At the r²SCAN ΔSCF on r²SCAN+rVV10 geometries level, a surface Hf atom (bonded to 6 O and N; 1.6 Å below the surface's top heavy atom; one of 4 alike) of aminated monoclinic HfO2(001), with 3.8 bridging NH2 and 3.8 bridging OH per nm² (remark: its lab check passed, but had no case like this; the surface is metastable, as it has a lower form; its calibration, in a metal, may not carry over; less sure for a transition metal in a compound) shows a Hf 4f7/2 BE (vs. E<sub>vac</sub>, one-point calibration to experiment) of 20.81 eV.